Computed values

HSE06 on r2SCAN geometries run on a-InGaZnO₄ at a low density of 5.53 g/cm³, In atom (with a share of the trapped electrons; neighbours O at 2.10, 2.18, 2.34 and 2.35 Å; nearest metal In at 3.03 Å; 3.65 Å from the defect) at interstitial H (charge -1; as a hydroxyl; nearest metals Ga at 2.4 Å, In at 2.8 Å, In at 2.8 Å, Ga at 2.9 Å and Zn at 2.9 Å) (remark: such values missed their lab check, which had only other elements; a learned potential made the glass; it may ionize in a larger cell; metals trap two of the electrons, and in HSE06 such forms are almost never as stable as charge +1; includes a lasting rearrangement of the glass) finished: quadrupole coupling C_Q of ¹¹⁵In = -377 MHz, field-gradient asymmetry η = 0.13